{"compound": "GaAl3P4", "space_group": "P-43m", "system": "Ru on Al's site, an ordered alloy", "method": "DD-RSH-CAM", "distance from the Ru atom to its nearest neighbour, P (charge +1) [Å]": 2.27, "displacement of the Ru atom from the lattice site (charge +1) [Å]": 0.02, "distance from the Ru atom to its nearest neighbour, P (charge 0) [Å]": 2.29, "displacement of the Ru atom from the lattice site (charge 0) [Å]": 0.09, "distance from the Ru atom to its nearest neighbour, P (charge -1) [Å]": 2.33, "displacement of the Ru atom from the lattice site (charge -1) [Å]": 0.00}